Computed values

rev-vdW-DF2//r2SCAN+rVV10 gives Ru(EtCp)2 adsorbed on a free monolayer of WSe2 (adsorbed as the whole molecule, 0.66 per square nanometre) (remark: not checked against measurements) an E_slab+ads − E_slab − E_ads,free of -0.63 eV.
optB88-vdW//rev-vdW-DF2 gives Ta((CH3)3CN)(N(CH3)2)3 adsorbed on N-terminated ε-TaN(10-11) (remark: the same calculation in rev-vdW-DF2 missed its lab check; some starts fell apart, so it may be short-lived) a chemisorption or physisorption energy (negative if bound) of -4.31 eV and a formation energy w.r.t. Ta(s) + CH4(g) + NH3(g) + H2(g) of 3.06 eV.
optB88-vdW predicts that NbCl5 on the bare (001) surface of TiSi2 in the C54 structure (adsorbed as the whole molecule, 0.64 per square nanometre) (remark: not checked against measurements; the thin slab distorts; the surface is metastable, as it has a lower form) has an E_slab+ads − E_slab − E_ads,free of -5.51 eV.
ωB97M-V//r2SCAN+rVV10 predicts that Hf(OMe)4 adsorbed on bare α-MoO3(010) (adsorbed as the whole molecule, 0.77 per square nanometre) (remark: not checked against measurements; counts from the monomer, though the vapour can be largely dimers) has an E_slab+ads − E_slab − E_ads,free of -0.46 eV.
r2SCAN+rVV10 gives atomic N adsorbed on hydroxylated monoclinic HfO2(-111), with 2.3 terminal OH, 2.3 bridging OH and 2.3 H2O per nm² (areal density of adsorbates: 0.76 nm⁻²) (remark: not checked against measurements; at best metastable, as a reacted form is lower in r2SCAN+rVV10; a bond of the surface opens) an E_slab+ads − E_slab − E_ads,free of -1.52 eV and an E_ads (vs. ½ N2) of 3.27 eV.
RPBE-D3//r2SCAN+rVV10 predicts that HF on Si(100)(2×1) with a single OH and a single H on each dimer, the OH groups aligned on one side of the row (adsorbed as the whole molecule, 0.85 per square nanometre) (remark: not checked against measurements) has an E_slab+ads − E_slab − E_ads,free of -0.61 eV.
RPBE//rev-vdW-DF2 gives atomic F adsorbed on Ni-terminated δ-Ni2Si(100) (axes b < a < c) (remark: the same calculation in rev-vdW-DF2 missed its lab check) a chemisorption or physisorption energy (negative if bound) of -4.26 eV and a formation energy ΔEf with respect to gaseous HF and H2 of -0.58 eV.
r2SCAN+rVV10 gives TiCl4 adsorbed on fluorinated rutile TiO2(110) with 5.2 terminal and 5.2 bridging F per nm² (adsorbed as the whole molecule, 0.87 per square nanometre) (remark: not checked against measurements; depends on the slab's thickness; the surface is metastable, as it has a lower form) an E_slab+ads − E_slab − E_ads,free of -0.38 eV.
rev-vdW-DF2 predicts that benzotriazole adsorbed on bare Mo(110) (coverage 0.89 per nm², intact) (remark: the same calculation in r2SCAN+rVV10 missed its lab check) has an E_slab+ads − E_slab − E_ads,free of -3.72 eV.
ωB97M-V//r2SCAN+rVV10 gives MoCl5/Cl/Si0.5Ge0.5(100)-(2×1) with 1 ML Cl, i.e. one Cl per surface dimer atom (adsorbed as the whole molecule, 0.82 per square nanometre) (remark: not checked against measurements; one random arrangement of the alloy) an E_slab+ads − E_slab − E_ads,free of -0.49 eV.
optB88-vdW//rev-vdW-DF2 gives cyclo-CH2CH2CH2CHCH adsorbed on the Al/Rh-terminated RhAl(110) surface (remark: the same calculation in rev-vdW-DF2 missed its lab check) a chemisorption or physisorption energy (negative if bound) of -1.14 eV and a formation energy ΔEf with respect to gaseous CH4 and H2 of 3.66 eV.
r2SCAN+rVV10 gives CF4/hydroxylated α-Al2O3(0001), bridging OH density 15.3 nm⁻² (adsorbed as the whole molecule, 0.73 per square nanometre) (remark: not checked against measurements) an E_slab+ads − E_slab − E_ads,free of -0.28 eV.